Computed values

| Compound | Symmetry | Case | Functional | Remark | Result |
|---|---|---|---|---|---|
| 4H-SiC | P63mc | P on Si's site next to interstitial N, 4H polytype, charge +1, spin 1/2, on the quasi-cubic site of Si, about C1 symmetry, nucleus: C with 1 P at 1.79 Å and 3 Si at 1.88 to 1.95 Å, 2.7 Å from the atom with the most spin | hybrid DFT (HSE06) | - | carbon-13 contact hyperfine coupling 19.7 MHz; axial component b of the carbon-13 hyperfine tensor (A∥ = a + 2b) 3.32 MHz; site spin magnetisation (Voronoi-cell integration) 0.030 electrons; s contribution to the site's PAW-sphere spin magnetisation 0.003 electrons; p-orbital spin population in the atom's PAW sphere 0.015 electrons |
| C | Fd-3m | As on C's site, charge 0, spin 1/2, about C3v symmetry, nucleus: C with 3 C at 1.52 Å and 1 As at 1.79 Å, 1.79 Å from the atom with the most spin | r2SCAN on HSE06 geometries | the cell is far too small for this state; in a test radical the isotropic part was over 25% off the all-electron value | carbon-13 contact hyperfine coupling 72.3 MHz; axial component b of the carbon-13 hyperfine tensor (A∥ = a + 2b) 1.68 MHz |